Calculated properties

According to r2SCAN+U, BaFe2Nb2O9 (barium iron niobium oxide) [Fmm2] has an electron effective mass along a of 1.7 m0 and a c-axis electron effective mass of 39 m0.
According to r2SCAN+rVV10, Ba2IrN (barium iridium nitride) [P4/mmm] has an ε_1 at 633 nm of 2.1 and a dielectric loss factor ε″ at 633 nm wavelength of 13.
According to r²SCAN, TbCr6Ge6 (terbium chromium germanide) [Amm2] has a total mag. moment w/o 4f contribution of 0.00 μB per formula unit.
According to r²SCAN, PmCoH6 [R-3m] has an effective mass of electrons of 0.67 m0.
According to r²SCAN, intermetallic Ta3VCr7Al [P3m1] has a g(E_F) of 0.66 per eV per atom.
At the r2SCAN+rVV10 level, Mn5Te8 (manganese telluride) [P-3m1] shows a ΔE_f of -0.44 eV atom⁻¹.
At the r²SCAN level, intermetallic Y2Cu7Ga3 [P2/m] shows a g(E_F) of 0.38 per eV per atom.
According to r2SCAN+rVV10, (NH4)2SrFe(CN)6·2H2O [C2/c] has a single-crystal elastic constant C44 of 20.0 GPa, a single-crystal elastic constant C55 of 14.6 GPa, a single-crystal elastic constant C66 of 12.3 GPa, a single-crystal elastic constant C15 of -3.5 GPa, a single-crystal elastic constant C25 of 7.0 GPa and a single-crystal elastic constant C35 of 1.7 GPa.